{"compound": "orthorhombic CaYAu2Ga4", "space_group": "Amm2", "method": "LAK", "remark": "doubtful: it includes the strain energy of another functional's geometry", "formation energy per atom [eV/atom]": -0.60}
{"compound": "monoclinic HfTi2Se6", "space_group": "C2/m", "system": "-2.4% biaxial strain in the (001) plane, other dimensions held", "method": "PBEsol+DMFT", "largest paramagnetic-state d-shell local moment at long times [Bohr magnetons]": 0.036, "largest instantaneous d-shell moment m_inst [Bohr magnetons]": 1.487, "QP mass enhancement": 1.113}